At the LAK + Boltzmann transport level, fcc Ir(111) roughened by 0.5 monolayer of its own atoms on random lattice sites (mean of 2 samples, 102 Å² surface cell) (remark: the same calculation in r2SCAN missed its lab check) shows a surface diffuseness 1 − p (0 = fully specular) of 0.865 and a slope of film resistivity versus inverse thickness per surface, thick-film limit of 5.12 μΩ cm nm. According to CCSD(T)//ωB97X-D3(BJ), the gas-phase dissociative electron attachment e⁻ + GeMeCl2 → GeMeCl + Cl⁻ (remark: not checked against measurements) has a minimum energy thermochemically required for the reaction at 0 K of -0.97 eV. According to PBE0-D3(BJ)//ωB97X-D3(BJ), gaseous InMe(NHMe) (name: methyl(methylamido)indium) (remark: not checked against measurements) has a vertical IP of 7.25 eV, an IE_ad of 6.13 eV, a vertical electron affinity of 0.99 eV, an adiabatic electron affinity EA_ad of 1.44 eV and an anion VDE of 1.66 eV. According to DFT-r2SCAN, an O atom (bonded to 2 In, 1 Ga and 1 Zn; 2.61 Å from the defect) at an O vacancy holding one H (charge -1; as H on metal; the missing O was bonded to 2 In and 2 Zn; nearest metals In at 1.7 Å, Zn at 1.8 Å, In at 2.1 Å, Zn at 2.3 Å and Ga at 3.4 Å) in amorphous InGaZnO4 of low density (5.24 g/cm³) (remark: not checked against measurements; a learned potential made the glass; it may ionize in a larger cell; metals trap two of the electrons, and in HSE06 such forms are almost never as stable as charge +1; without the cell's charged background, about 0.2 eV higher per unit of positive charge; with the core hole its sign may differ) has a ΔEB(O 1s, initial state) with respect to the pristine-film O average of -0.25 eV and an O 1s binding energy shift without final-state effects, relative to the same atom in the absence of the defect of -0.34 eV. At the PBEsol on HSE06 geometries level, the model's 18 O atoms bonded to two Si in the amorphous SiO2 on the channel's lower face in a stack of Al2O3/SiO2 on Si(001) (remark: atoms' shifts narrowly missed their lab check; one small model of the interface; includes this model's interface dipole) shows a mean initial-state O 1s chemical shift referenced to the average binding energy in the interior of the amorphous SiO2 on the upper channel surface of -0.06 eV, a minimum initial-state O 1s core-level shift relative to the mean binding energy inside the amorphous SiO2 on the top surface of the channel of -0.51 eV and a highest initial-state ΔEB(O 1s) relative to the mean EB inside the amorphous SiO2 layer on the upper side of the channel of 0.36 eV. At the ωB97X-D3(BJ) level, gaseous ReI⁻ (sextet, anion of: rhenium monoiodide) shows a Re–I distance of 2.759 angstrom. At the ωB97M-V//r2SCAN+rVV10 level, the reaction HfCpCl3 → Hf(C5H5)Cl2* + Cl* (with one of the surface's OH pulled off it and onto the Hf in the product's settled form; HfCpCl3 = trichloro(cyclopentadienyl)hafnium) on amorphous Al2O3 with 7.2 OH per nm² (1.11 nm² cell) (remark: r2SCAN+rVV10 missed its lab check on barriers; includes a surface proton's move; one patch of a glass that a learned potential made; other bonds change too; the saddle may be that of another motion; the slab has a lower form) shows an energy barrier with respect to the adsorbed state of 0.92 eV. At the transition-state theory on PBEsol with r2SCAN+rVV10's prefactor level, a single Al adatom at an A step (with a square microfacet), with Ge in every second site of its edge, of Al(111) (remark: the same calculation in r2SCAN+rVV10 missed its lab check on barriers; the adatom is metastable, as it's lower once it enters or rearranges the surface; the added element's arrangement is assumed) shows a hopping rate per path for step descent at 25 °C of 660000 s⁻¹, a hopping rate per path for step descent at 100 °C of 1.4e+07 s⁻¹, a hopping rate per path for step descent at 250 °C of 4.7e+08 s⁻¹ and a hopping rate per path for step descent at 400 °C of 3.3e+09 s⁻¹.